Formula	Symmetry	System	Method	Remark	Result
CaS$_{4}$Sn$_{2}$	Ama2	bismuth-for-tin substitution (4-fold site), x_Bi = 6.25%	HSE06 hybrid DFT	-	calculated widest gap near the Fermi level 1.209 eV; calculated gap between filled and empty levels 0.000 eV
Ir$_{2}$VZn(110) surface	P4/mmm	3.9 Å thick	HSE06 hybrid DFT	doubtful: it includes the strain energy of another functional's geometry	surface energy 2.57 J/m2
HfS$_{8}$Sn$_{3}$	Pm	neutral sulfur vacancy (site 4 of 8), vs. pure elements, 24 atoms/cell	rVV10	-	formation energy 1.41 eV
C$_{3}$MoN$_{3}$Nb$_{5}$	P3m1	neutral nitrogen vacancy (site 1 of 3), supercell of 48 atoms	r2SCAN meta-GGA	-	mean outward shift of the defect site's first shell of neighbours 0.002 Å; largest shift of a host atom 0.050 Å
Al$_{5}$MoTi$_{2}$	P4/mmm	neutral molybdenum-on-titanium antisite (site 2 of 2), vs. pure elements, 32 atoms/cell	PET-OMat-S (machine-learned potential)	-	formation energy 0.54 eV
Nb$_{4}$PdTa$_{5}$	P4/mmm	neutral palladium-on-niobium antisite (8-fold site), supercell of 40 atoms	r2SCAN meta-GGA	-	mean outward shift of the defect site's first shell of neighbours 0.004 Å; largest shift of a host atom 0.032 Å
AsP$_{5}$	Cm	-	r2SCAN-L	-	hole mass (harmonic mean over directions) 0.492 m_e
CsRbAuCl	R3m	(11-20) surface, 12.0 Å film	r2SCAN meta-GGA	-	surface energy 0.21 J/m2
NbS$_{2}$Te$_{2}$W	Cm	-	rVV10	-	density of states within about 0.4 eV of the Fermi level 0.558 states/eV per atom
As$_{2}$Na$_{2}$Th	P$\bar{3}$m1	neutral arsenic vacancy, vs. pure elements, 45 atoms/cell	r2SCAN+D4	-	formation energy 4.20 eV
Ag$_{2}$CrPd$_{9}$	P4/mmm	-	DFT (PBEsol)	not the ground state	lattice constant a 3.885 Å; lattice constant c 11.70 Å
mu-Ni$_{7}$Ta$_{6}$(10$\bar{1}$1) surface	-	4.1 Å thick	HSE06 hybrid DFT	-	density of states within about 0.2 eV of the Fermi level 0.772 states/eV per atom